{"compound": "CH3-capped (101) facet of SiO2 in the α-cristobalite phase with 4.9 Si–CH3 bonds per nm²", "system": "C atom (in C5H8O2; bonded to H and 2 C) of reacted acetylacetone (enol) (turned into C6H11O2 (with CH3 from the slab, on Si)), adsorbate coverage of 0.61 per nm²", "method": "HSE06 ΔSCF on r2SCAN+rVV10 geometries", "remark": "its lab check passed, but had no case like this; other products may be lower", "C 1s core-level binding energy (CLBE, from the surface's pre-adsorption vacuum level, aligned to one measured peak) [eV]": 288.77}